Computed values

crystal  system  theory  remark  log10 of the rate constant of crossing the barrier in s⁻¹ (from the adsorbed state, 300 °C)  log10 of the rate constant of crossing the barrier in s⁻¹ (from the adsorbed state, 400 °C)
α-cristobalite SiO2(101) with 4.9 single silanols per nm²  reaction O-Fe(C5H5)* + H2S → O-Fe(SH)* + CpH (co-reactant's ligand exchange; following O-H* + FeCp2 → O-Fe(C5H5)* + CpH; the grafted Fe is bonded to one O and one OH of the surface), 1.63 nm² cell  transition-state theory on HSE06-D3(BJ)//r²SCAN+rVV10  r2SCAN+rVV10 missed its lab check on barriers; the products lie above the transition state  8.6  9.2